Simulation summary

PBEsol run on tetragonal V2MoIr in P4/mmm, No. 123 (remark: without LO-TO splitting) finished: maximum zone-center phonon frequency (no LO-TO splitting) = 291 cm⁻¹
r2SCAN run on scheelite LuVO4, +1% biaxial strain in the (110) plane, other dimensions held finished: lowest optical-branch frequency at the BZ center (negative for an imaginary mode) = 107.4 cm⁻¹, mean electronic dielectric constant ε_∞ = 4.787, static refractive index n(0) averaged over directions = 2.188
PBEsol on HSE06 bands with spin–orbit coupling run on antifluorite Ca2Si, +3% uniaxial strain along [001] finished: 300 K electron mobility averaged over x, y and z = 168.6 cm²/Vs, electron mobility μ_e in the loading direction at room temperature = 140.9 cm²/Vs, average μ_e perpendicular to the stress direction at room temperature = 182.4 cm²/Vs
HSE06 run on rhombohedral MoV2TaC4 in R3m, No. 160 finished: near-Fermi-level density of states (DOS, window half-width ≈ 0.2 eV) = 0.284 states/eV per atom
vdW-DF-C09 run on triclinic Na2TlBiI3Br3 in P1, No. 1 (remark: doubtful: it includes the strain energy of another functional's geometry) finished: formation energy referenced to the R3 phases of Na2TlBiI6 and Na2TlBiBr6 = 12.02 meV/atom
HSE06 run on 6H-SiC, +3% biaxial strain in the (11-20) plane, other dimensions held finished: computed bandgap = 2.7 eV; vs experimental value: unstrained SiC (α (mainly 6H), P63mc): band gap = 2.86 eV (298 K)
OFR2 run on Zr2NiSb in Amm2 finished: atomic volume = 19 Å³/atom
SCAN run on WC-type HfS in P-6m2, No. 187 finished: computed bandgap = 0.0 eV